DFT results

| Crystal | Symmetry | Method | g(EF) [per eV per atom] |
|---|---|---|---|
| LaBa₅Te₆ | C2/m | r2SCAN+rVV10 | 0.27 |
| Ta2Al3 | Fdd2 | DFT (r2SCAN) | 0.52 |
| Al₄GaAg₈ | Amm2 | DFT (r2SCAN) | 0.26 |
| AlAu₆Ti₂ | P4₂/mnm | DFT (r2SCAN) | 0.52 |
| Ir₄Rh₄Co | I4/mmm | DFT (r2SCAN) | 1.05 |
| GaZnMg₂Ba | I4mm | DFT (r2SCAN) | 0.54 |
| CaSbS3 | Pnma | DFT (r2SCAN) | 0.21 |
| Ir₂CuTe₄ | Fd3̄m | DFT (r2SCAN) | 0.59 |
| AuMo₂Ta₃ | P4/mmm | DFT (r2SCAN) | 0.95 |
| SnGaMg | P1̄ | DFT (r2SCAN) | 0.31 |
| GaRh₂ | Pnma | DFT (r2SCAN) | 0.59 |
| RuPd₂Te₆ | Pnnm | r2SCAN+rVV10 | 0.36 |
| Co₄TaSc | F4̄3m | DFT (r2SCAN) | 0.60 |
| SrNb5Se8 | C2/m | DFT (r2SCAN) | 0.25 |
| Al₉Ca₂Ba | R3̄m | DFT (r2SCAN) | 0.46 |
| hexagonal NiFeGe | - | DFT (r2SCAN) | 0.47 |